With r²SCAN, we obtain for Pd2CoFe (Fm-3m, cubic) a calculated band-gap energy of 0.00 eV.